tetragonal Ti4C3N (space group I4/mmm)
functional: r²SCAN
bulk modulus: 274 GPa

cubic Ir3Ga (space group Pm-3m)
functional: r²SCAN
net magnetic moment: 0.00 μB per atom

Sc5ZrC4 (space group C2/m)
functional: r²SCAN
largest atomic moment: 0.09 μB
magnetisation: 0.08 T
size of the spin polarisation at Fermi level: 33 %

tetragonal Fe2RhPd (space group P4mm)
functional: r²SCAN
formation energy: -0.10 eV per atom